Simulation summary

When MoZn4In8Sn3Sb16 [P-4m2] is calculated with r²SCAN+rVV10, the bulk modulus B0 is 49 GPa.
We ran r²SCAN on LiGdMg14Se16 [I4/mmm] and found that its V/N is 20.9 Å3/atom.
We ran r²SCAN on silicon diselenide [P21/c] and found that its modulus of elasticity in shear is 8 GPa and its Young's modulus of elasticity is 18 GPa.
When CsHf11Bi3 [P-3m1] is calculated with r²SCAN+rVV10, the Wulff shape flatness is 7.58, the area fraction of the dominant facet family in the Wulff shape is 80 %, the Wulff-shape surface energy Σγ_hkl A_hkl/ΣA_hkl is 0.40 J/m², the formation energy of a 5-nanometer particle is 0.090 eV per atom and the sphericity (Wulff construction) is 0.50.
We ran r²SCAN+rVV10 on NaLi2Sr8Cu2Si4I2Cl3 [R-3m] and found that its crystallographic density Dx is 3.71 g/cm3, its E_hull (compound itself excluded from the hull) is 15 meV/atom and its cohesive energy Ec is 3.63 eV per atom.
When Rb3PbLa4Ta5O21 [Pm] is calculated with GGA-PBEsol, the magnetic moment per atom is 0.00 μB/atom.
We ran r²SCAN on Li5B6C6 [P-31m] and found that its heat of formation is -0.35 eV per atom.
We ran r²SCAN on KBaScWO6 [P42/mmc] and found that its bulk modulus B0 is 160 GPa.
When RaCd30SeS30 [R-3] is calculated with r²SCANh, the heat of formation is -0.79 eV per atom.
We ran r²SCAN on Ge31As12 [R32] and found that its bulk modulus B0 is 47 GPa.
We ran r²SCAN on the (130) face of Sc2Zr7N10 [Cmcm] and found that its workfunction is 2.27 eV.
We ran r²SCAN+rVV10 on LiCo3Ga4 [Im-3m] and found that its heat of formation is -0.19 eV per atom.
When SmPdSn [Pnma] is calculated with r²SCAN (remark: 4f moments left out), the magnetic moment per atom is 0.00 μB/atom.
We ran GGA-PBEsol on the (010) surface of ZrIn [Cmcm] and found that its workfunction is 4.63 eV.
We ran HSE on Ru2TiGe [P63/mmc] and found that its heat of formation is -0.39 eV per atom.
We ran r²SCAN+rVV10 on Sr2PBr [R-3m] and found that its heat of formation is -1.83 eV per atom.